Formula & Functional & Remark & Result \\
\hline
the reaction COOH* → CO2* + H* on Ru(0001) & harmonic transition-state theory on RPBE//rev-vdW-DF2 & - & log10 of the forward rate constant in s⁻¹ at 200 °C 2.8; log10 of the forward rate constant in s⁻¹ at 300 °C 4.5; log10 of the forward rate constant in s⁻¹ at 400 °C 5.8; log10 of the site-normalized backward rate constant in s⁻¹ at unit coverages, 300 °C 3.9 \\
surface reaction Al(N(CH3)2)Br2(ads) → AlBr2(ads) + N(CH3)2(ads) on the Al termination of Al3Ta(110) & harmonic transition-state theory on r2SCAN+rVV10//rev-vdW-DF2 & the same calculation in rev-vdW-DF2 missed its lab check on barriers & log10 of the forward rate constant in s⁻¹ at 200 °C 1.0; log10 of the forward rate constant in s⁻¹ at 300 °C 3.2; log10 of the forward rate constant in s⁻¹ at 400 °C 4.7; log10 of the site-normalized backward rate constant in s⁻¹ at unit coverages, 300 °C 8.4; log10 of the reactive sticking coefficient at 300 °C 0.0 \\
decomposition of adsorbed BC to B and C adatoms on the Si-terminated (111) face of NiSi2 & harmonic transition-state theory on optB88-vdW//rev-vdW-DF2 & the same calculation in rev-vdW-DF2 missed its lab check on barriers & log10 of the forward rate constant in s⁻¹ at 200 °C -10.0; log10 of the forward rate constant in s⁻¹ at 300 °C -6.0; log10 of the forward rate constant in s⁻¹ at 400 °C -3.1 \\
surface step NH3* + Cl* → NH2* + HCl* on the (321) face of molybdenum & harmonic transition-state theory on RPBE//rev-vdW-DF2 & the barrier may be too low, as DFT didn't follow the whole path & lg(kf/s⁻¹) at 200 °C, site-normalised, unit coverages -11.1; lg(kf/s⁻¹) at 300 °C, site-normalised, unit coverages -7.0; lg(kf/s⁻¹) at 400 °C, site-normalised, unit coverages -4.0; log10 of the site-normalized backward rate constant in s⁻¹ at unit coverages, 300 °C 5.7 \\